Calculated properties

Al2Si [Pmma], no spin by r2SCAN → formation enthalpy 0.06 eV/atom
Al2Te3 [C2/m] by r2SCAN+rVV10 → cell volume per atom 33.2 Å^3/atom
ZrTi3CrMn3Fe4 [Cm, no. 8], (100) surface by r2SCAN → surface energy γ 2.41 J m-2
GeW2S6 [C2, no. 5] by r2SCAN+rVV10 → net magnetization 0.00 μB/atom
ScAlP [Pnma] by r2SCAN+rVV10 → formation enthalpy -0.86 eV/atom
ZnGa2SiN4 [Pna21, no. 33] by r2SCAN → formation enthalpy -0.79 eV/atom
Mn3Al2Si [C2/m, no. 12] by r2SCAN → cell volume per atom 13.2 Å^3/atom
Mg2CrBi [P4/nmm] by r2SCAN+rVV10 → net magnetization 0.00 μB/atom
TaMoC [C2/m, no. 12], (001) surface by r2SCAN → surface energy γ 2.37 J m-2
ScZrTiFe6 [I-4m2, no. 119], u: 6.2, double counting: fixed, bands: r2scan, kelvin: 600 by r2SCAN+DMFT at 600 K with U = 6.2 eV and a fixed double counting → relative DMFT spectral weight of the magnetic ions at the poorer gap edge (taken as 0 for no gap or a gap set by a wide band) 0.00 %
Ba3SiSe5 [I4/mcm, no. 140] by r2SCAN → cell volume per atom 30.5 Å^3/atom
Ba2Mg3O5 [Pmmn, no. 59] by r2SCAN → formation enthalpy -2.85 eV/atom